We ran HSE06-D3(BJ)//r2SCAN+rVV10 on the reaction Hf(MeCp)2Me2 → Hf(MeCp)2Me* + Me* (Hf(MeCp)2Me2 = dimethylbis(methylcyclopentadienyl)hafnium) on native oxide of tungsten, modeled as amorphous WO3 with 4.1 OH per nm² (slab cell with a surface area of 1.46 nm²) (remark: r2SCAN+rVV10 missed its lab check on barriers; one patch of a glass that a learned potential made) and found that its surface reaction barrier starting from the adsorbed state is 0.79 eV and its transition-state level, with the zero of energy at the separated reactants is -0.16 eV.
When gaseous PtBr2(CO) (name: dibromo(carbonyl)platinum) is calculated with ωB97M-V without VV10//ωB97X-D3(BJ), the dipole moment is 0.81 D.
We ran ωB97M-V without VV10//ωB97X-D3(BJ) on gaseous CFBrI2 (name: bromofluorodiiodomethane) and found that its dipole moment is 0.79 D.
We ran HSE06//r2SCAN+rVV10 on the reaction O(surface) + 1/2 S2(g) → S(surface) + 1/2 O2(g) on initially bare bixbyite In2O3(111), after replacing 6.8 O per nm² by S (1.78 nm² cell) (remark: not checked against measurements) and found that its average ΔE of reaction over the coverage range from zero to the present coverage is 0.75 eV.
We ran r2SCAN+rVV10 on tetrakis(dimethylamido)hafnium adsorbed on a full inhibitor layer of acetylacetone (enol) (bound by Hacac + OH* → C5H7O2* + H2O; 3.0 per nm²) on hydroxylated monoclinic ZrO2(-111), with 4.5 bridging OH per nm² (1.33 nm² cell) and found that its shortest Hf–H distance between the molecule and an inhibitor (Hf in the molecule, H in the inhibitor) is 2.98 angstrom, its precursor Hf height above the top non-hydrogen atom of the undisturbed layer is 3.2 angstrom and its total Bader charge of the adsorbed molecule is 0.01 e.
When the gas-phase reaction TiCp(OiPr)3 → TiCpH(OiPr)2 + Me2CO is calculated with ωB97M-V//PBE0-D3(BJ) (remark: not checked against measurements), the one-step enthalpic barrier at 298 K is 200.5 kJ mol⁻¹, the ΔG‡ (298 K, 1 bar), one step is 205 kJ mol⁻¹, the ΔG‡ (500 K, 1 bar), one step is 206 kJ mol⁻¹ and the ΔG‡ (700 K, 1 bar), one step is 207 kJ mol⁻¹.
When a Ge atom (bonded to 2 Cl) of gaseous germanium dichloride (GeCl2) (in the isolated-molecule limit) is calculated with RPBE ΔSCF on r2SCAN+rVV10 geometries (remark: a 3p hole stands in for the 3d one), the EB(Ge 3d5/2) (E_vac = 0, calibrated to one experimental line) is 38.37 eV and the Ge 3d5/2 BE shift from Ge with 4 bonded H neighbors in GeH4 vapor is 1.51 eV.
We ran r2SCAN-D4/SMD//B3LYP-D4 with 12 explicit outer waters on the aqueous equilibrium [SiO2(OH)2]²⁻ + C2H5NO2 + H2O ⇌ [Si(C2H4NO2)(OH)5]²⁻ (ligand, in any protonation state: glycinate) (remark: not checked against measurements, and ωB97M-V/SMD's mean absolute error on binding constants is 1.8 log units) and found that its logarithmic equilibrium constant log K at 25 °C is -10.7.
We ran r2SCAN+rVV10 on Si-doped rutile TiO2 (1 Si replacing Ti in 8 formula units) (coherent (110) epitaxy on SnO2, film space group P1, axes as in ideal rutile, chosen so that a ≤ b) (remark: not checked against measurements; for one orientation of the dopants) and found that its unit-cell edge length a is 4.594 angstrom, its b lattice parameter is 4.608 angstrom, its c-axis length is 3.201 angstrom, its V/f.u. is 33.73 Å3 and its maximum angular distortion of the unit cell from 90° is 3.5 degrees.
When the reaction NH3(g) → NH2* + H* (dissociative adsorption) at the two atoms of one dimer (bare Ge and bare Ge) on clean Si(001)-2x1 (lateral cell area of 2.36 nm²) is calculated with rev-vdW-DF2//r2SCAN+rVV10 (remark: not checked against measurements), the product energy referenced to the separated reactants is -0.76 eV.
We ran HSE06 on free-standing 1T-HfS2 monolayer with Co at the Hf site (remark: a hybrid suits the metal reservoir poorly; a lower bound, as the guest's own compounds aren't counted; not checked against measurements) and found that its Hf-rich formation energy for charge state q = 0, with cobalt supplied from its hcp metal is 5.59 eV and its S-rich formation energy for charge state q = 0, with cobalt supplied from its hcp metal is 0.28 eV.
When CsCl-type IrAl(110) under a thin melt-quenched Ta layer (layer of 26 atoms per nm², mean of 2 samples, 101 Å² surface cell) is calculated with PBEsol with spin–orbit coupling + Boltzmann transport (remark: the same calculation in r2SCAN missed its lab check on pure metals; a learned potential made the layer; so thin a layer can crystallize, which makes the result depend on the cell; a wider cell would probably scatter more), the diffuse scattering fraction 1 - p (0 for specular scattering) is 0.424, the resistivity increase due to surface scattering times film thickness, per surface, for thick films, averaged over the direction of current flow is 18.41 μΩ cm nm, the surface-scattering contribution to the resistivity–thickness product per surface, thick-film limit, current along [001] is 16.63 μΩ cm nm and the surface-scattering contribution to the resistivity–thickness product per surface, thick-film limit, current along [1-10] is 20.12 μΩ cm nm.
We ran scalar-relativistic r2SCAN on an isolated pair of neutral Mg and Zn atoms (lowest electronic state found) and found that its HOMO energy at 1.1 Å is -4.44 eV, its HOMO energy at 1.2 Å is -4.33 eV, its HOMO energy at 1.3 Å is -4.15 eV, its HOMO energy at 1.4 Å is -3.99 eV, its HOMO energy at 1.5 Å is -3.85 eV and its HOMO energy at 1.6 Å is -3.71 eV.
When the reaction SiMe2(tBu)(NMe2) → C8H20NSi* + H* (by C-H scission; SiMe2(tBu)(NMe2) = (tert-butyl)(dimethylamino)dimethylsilane) on bare ruthenium(0001) (slab cell with a surface area of 1.01 nm²) is calculated with r2SCAN+rVV10 (remark: this method missed its lab check on barriers), the surface reaction barrier starting from the adsorbed state is 0.33 eV and the transition-state level, with the zero of energy at the separated reactants is -1.03 eV.
We ran r2SCAN+rVV10 on the reaction MoCl3* → MoCl2* + Cl* (further dissociation; following MoCl5 → MoCl4* + Cl* and then MoCl4* → MoCl3* + Cl*; the grafted Mo is bonded to five Co of the surface) on clean (0001) surface of Co (lateral cell area of 0.84 nm²) (remark: the reference surface isn't in its lowest form) and found that its ΔZPE‡ from the initial state of the path is -0.01 eV.
We ran r2SCAN+rVV10 on NMe3 adsorbed on bare Cu2O(111) (not dissociated, surface concentration 0.81E14 cm-2) and found that its adsorption energy E_ads (negative = exothermic) is -1.86 eV.
We ran r2SCAN+rVV10//rev-vdW-DF2 on the SiI2OCH(CH2N(CH3)2)(CH3) fragment on Ni–Si-terminated NiSi (111) (remark: the same calculation in rev-vdW-DF2 missed its lab check) and found that its formation energy (against CH4(g), NH3(g), H2O(g), SiH4(g), HI(g) and H2(g)) is 0.20 eV.
When a C atom (bonded to 2 H, C and Ga; one of 3 alike) of intact adsorbed GaEt3 on TiN(111), with a full layer of O in the places of the next N, and H on one O in three (coverage 1.08 per nm²) is calculated with r2SCAN+rVV10 (remark: an idealized termination), the interatomic distance between bonded C and H atoms is 1.10 angstrom, the d(C–C) is 1.54 angstrom, the interatomic distance between bonded C and Ga atoms is 2.00 angstrom and the vertical position with respect to the top non-H surface atom prior to adsorption is 2.8 angstrom.
We ran HSE06 (relaxed in HSE06) on nitrogen substituting for oxygen in amorphous indium gallium zinc oxide (In:Ga:Zn = 4:1:1) (O site originally coordinated by three In atoms at 2.07, 2.10 and 2.23 Å) (remark: a learned potential made the glass; not checked against measurements, and a related check on crystals missed; the RPA puts such levels lower in energy; one site in one model) and found that its (+1/-1) transition level below the conduction band is 0.12 eV.
When the point defect Zn_i in bromellite (beryllia) is calculated with r2SCAN with HSE06 band edges (remark: a lower state may be missing; the host's gap may be too narrow), the (0/-2) transition level above the valence band is 8.40 eV and the (0/-2) transition level below the conduction band is 1.17 eV.
When the gas-phase dissociative electron attachment e⁻ + In(EtCp)Me → InMe + EtCp⁻ is calculated with r2SCAN-D4//ωB97X-D3(BJ) (remark: not checked against measurements), the thermodynamic threshold energy at 0 K is -0.38 eV.
When a slab model of the tetragonal HfO2 (001) surface (P42/nmc, free-standing, 4 cation layers) (clean slab, indexed to a 3.6 × 3.6 × 5.2 Å bulk cell) is calculated with one-shot HSE06 on r2SCAN+rVV10 orbitals and geometries (remark: not checked against measurements; it may have no barrier to the lower form; only metastable), the surface energy σ (mean of both faces) is 1.32 J m⁻² and the relative energy with the bulk monoclinic (P21/c) phase set to zero is 679.8 meV per cation.
We ran detailed balance with unit sticking on RPBE//rev-vdW-DF2 on AlBr2I adsorbed on Al/Sc-terminated Al3Sc(111) (remark: the same calculation in rev-vdW-DF2 missed its lab check on binding energies; some starts fell apart, so it may be short-lived) and found that its log10(k_des/s⁻¹) at 200 °C is 4.8, its log10(k_des/s⁻¹) at 300 °C is 6.9 and its log10(k_des/s⁻¹) at 400 °C is 8.3.
When the reaction SiI3OC(CH3)(CHC(CH3)(O))* → acac* + SiI3* on Si-terminated CoSi2(111) (acac: acetylacetonate) is calculated with optB88-vdW//rev-vdW-DF2 (remark: the same calculation in rev-vdW-DF2 missed its lab check; only an estimate, as no saddle converged), the ETS relative to the gas-phase reactant is -0.78 eV.
When the band of the Ge-Si stretch of SiH2 bonded to C and Ge (mixed with the motion of the slab's own bonds; one mode per cell) at the reacting site after the step SiH3CH3(g) → SiH2CH3* + H* (at the two atoms of one dimer (bare Si and bare Ge)) on clean Si(001)-2×1 (2.4 nm² cell) is calculated with rev-vdW-DF2 (remark: not checked against measurements; the product may have lower forms), the infrared band strength per cell for out-of-plane polarisation is 0.0 km/mol.
We ran ωB97M-V//ωB97X-D3(BJ) on gaseous Al(OEt)2 (name: diethoxoaluminium) and found that its energy change on relaxation and rearrangement of the cation after vertical ionization is -1.33 eV and its ΔE_relax (anion, neutral geometry → anion geometry) is -0.44 eV.
When the CH2CHC(O)CHCC* + O* → CHCHC(O)CHCC* + OH* step on the (211) surface of Rh is calculated with RPBE//rev-vdW-DF2, the activation energy relative to the separately adsorbed reactants is 1.53 eV.
We ran HSE06 on an interstitial Se atom located within the sheet of suspended single-layer Janus 2H-MoSSe (remark: the same atoms are lower as another defect; not checked against measurements) and found that its binding energy of the free neutral atom to the sheet (positive if bound) is -4.05 eV.
When an unsupported (111) film with a thickness of 1.78 nm, made of Ir (iridium) in Fm-3m (8 monolayers, 300 K, transport along [10-1]) is calculated with PBEsol on rescaled r2SCAN geometries (remark: not checked against measurements), the ballistic conductance per unit width is 39.7 G₀/nm, the Sharvin conductance per unit cross section GSh/A is 1.74 ×10¹⁵ S/m², the Sharvin conductance per unit area relative to the bulk value is 0.850 and the fraction of bulk conductivity at the same constant scattering time is 0.713.
When the reaction of HF2⁻ with the cyclic SiF2O(SiH2O) cluster in water (strained SiO2 model, breaking the Si–O bond of SiF2-O) (3 extra explicit H2O, [etchant] = 1 M, associative pathway) is calculated with PBE0-D3(BJ)/SMD//B3LYP-D4 (remark: this method missed its lab check), the ΔG‡ at 25 °C (maximum rise in G from the reactants or any prior minimum) is 42.7 kJ mol⁻¹ and the log10 of the Eyring rate constant per bond (s⁻¹) at 25 °C and 1 M etchant is 5.3.
We ran LAK on r2SCAN geometries on a Ga atom (neighbours O at 1.80, 1.83 and 1.87 Å; nearest metal Zn at 2.75 Å; 1.88 Å from the defect) with the most spin in its sphere at an O vacancy (charge +1; the missing O was bonded to 1 In, 1 Ga and 2 Zn; nearest metals Zn at 1.8 Å, Ga at 1.9 Å, In at 2.2 Å, Zn at 2.4 Å and In at 3.4 Å) in a-In–Ga–Zn–O with cation ratio In:Ga:Zn = 1:1:2 (remark: not checked against measurements; a learned potential made the glass; it may ionize in a larger cell; the isotropic part lacks core polarization; this form is never the stable one in HSE06) and found that its isotropic hyperfine parameter for ⁶⁹Ga is 967 MHz, its ⁶⁹Ga hyperfine tensor principal component with the smallest absolute value is 909 MHz, its ⁶⁹Ga hyperfine coupling Ayy (intermediate-magnitude principal value) is 912 MHz and its ⁶⁹Ga HFC tensor principal value of greatest magnitude is 1081 MHz.
We ran TASK on r2SCAN+rVV10 geometries on a wurtzite Al0.67Sc0.33N(0001) capacitor with short-circuited Ta(111) electrodes (8 cation planes thick, ordered alloy with zigzag chains of the rarer cation, bcc Ta strained to fit the film, single domain) (remark: not checked against measurements; the electrode is strained by up to 5.3%; an electrode reconstructed; an interface reacted) and found that its electric field in the film perpendicular to the interfaces (positive in the polarisation direction) is -2.9 MV/cm.